DFT results

Fe5Co4Ni (P4/mmm), Cu at the Fe position (Cu_Fe) (next to 8 Co), 20% Cu
functional: r²SCAN
density of states within about 0.4 eV of the Fermi level: 0.589 states/eV per atom
spin polarisation near the Fermi level: -57.18 %
net spin moment of the cell: 19.2 μB
largest spin moment on one atom: 3.006 μB

MnVO4 (Cmmm), Ti at the vanadium position (Ti_V), 25% Ti
functional: PBE+U
remark: doubtful
density of states within about 0.4 eV of the Fermi level: 0.129 states/eV per atom
spin polarisation near the Fermi level: 99.95 %

LiRhAl2 (Fm-3m), neutral missing Al atom (V_Al), 32-atom cell
functional: LAK
density of states within about 0.4 eV of the Fermi level: 0.355 states/eV per atom

FePt4Co3 (P-4m2)
functional: PBE
density of states within about 0.4 eV of the Fermi level: 1.137 states/eV per atom
spin polarisation near the Fermi level: -46.26 %
largest spin moment on one atom: 2.865 μB

ordered PtS0.5Se1.5 (P3m1), neutral missing Se atom (V_Se) (site 2 of 3), 24-atom cell
functional: PBE+D3(BJ)
density of states within about 0.4 eV of the Fermi level: 0.271 states/eV per atom

Ta4N5 (I4/m), O at the N position (O_N) (5-fold site), 1 in 20
functional: PBEsol
density of states within about 0.4 eV of the Fermi level: 0.209 states/eV per atom

ordered TaMoS0.5Se3.5 (P3m1), neutral missing Mo atom (V_Mo) (site 2 of 2), 36-atom cell
functional: r2SCAN+D3(BJ)
density of states within about 0.4 eV of the Fermi level: 0.575 states/eV per atom

MnFeCo3Ni3 (P4mm)
functional: r²SCAN
density of states within about 0.4 eV of the Fermi level: 0.741 states/eV per atom
spin polarisation near the Fermi level: -58.41 %
largest spin moment on one atom: 3.508 μB